Calculated properties

With r2SCAN+U, we obtain for Ba4FeTaO8 (Cmmm) an electron mass (along c) of 1.0 m_e and an electron mass (along a) of 9.7 m_e.

With r2SCAN+U, we obtain for Rb3CrV2O8 (P-3m1, No. 164) an electron mass (in the ab plane) of 2.2 m_e and an electron mass (along c) of 37 m_e.